When the SiCl2(OSiH3)⁺ + Cl + 2e⁻ channel in electron ionization of gaseous SiCl3(OSiH3) is calculated with ωB97M-V//ωB97X-D3(BJ) (remark: not checked against measurements), the 0 K thermochemical threshold energy is 12.06 eV.
We ran r2SCAN-D4//ωB97X-D3(BJ) on the gas-phase ion-pair formation e⁻ + SiH3CH2SiH2Me → SiH3CH2SiHCH3⁺ (rearranged) + H⁻ + e⁻ (parent molecule: 1,3-disilabutane) (remark: not checked against measurements) and found that its 0 K thermochemical threshold energy is 9.36 eV.
We ran CCSD(T)//ωB97X-D3(BJ) on dissociative electron ionisation of an isolated IrOBr3 molecule giving neutral IrOBr2, Br⁺ and 2 outgoing electrons (remark: not checked against measurements; some of this molecule's thresholds have a large triples correction) and found that its 0 K thermochemical threshold energy is 13.44 eV.
When the gas-phase dissociative ionization e⁻ + NiMe → Ni + CH3⁺ + 2 e⁻ is calculated with ωB97M-V//ωB97X-D3(BJ) (remark: not checked against measurements; the double hybrid and the other functionals disagree), the 0 K thermochemical threshold energy is 12.36 eV.
We ran B2GP-PLYP-D3(BJ)//ωB97X-D3(BJ) on dissociative electron ionisation of an isolated C5F12 molecule giving neutral CF3CF2CF2CF2CF2, F⁺ and 2 outgoing electrons (parent molecule: perfluoropentane) (remark: this method's mean absolute error is over its lab check's limit) and found that its 0 K thermochemical threshold energy is 22.54 eV.
We ran B2GP-PLYP-D3(BJ)//ωB97X-D3(BJ) on the electron-induced dipolar dissociation of gaseous WCl5(OH) into Cl⁻ and WCl4(OH)⁺ (remark: not checked against measurements) and found that its 0 K thermochemical threshold energy is 6.94 eV.
We ran ωB97M-V//ωB97X-D3(BJ) on the gas-phase dissociative ionization e⁻ + NiCl2(NHMe2) → NiCl2 + HNMe2⁺ + 2 e⁻ (remark: not checked against measurements) and found that its 0 K thermochemical threshold energy is 9.61 eV.
When ion-pair production in the gas phase (e + GeH(CF3) → GeH⁺ + CF3⁻ + e) is calculated with PBE0-D3(BJ)//ωB97X-D3(BJ) (remark: not checked against measurements), the 0 K thermochemical threshold energy is 8.90 eV.